Computed values

InAlSb2 (indium aluminum antimonide) (space group P3m1), (11-20) face, 11.2 Å thick by DFT-LDA (remark: doubtful: it includes the strain energy of another functional's geometry) → surface energy 0.5 J/m²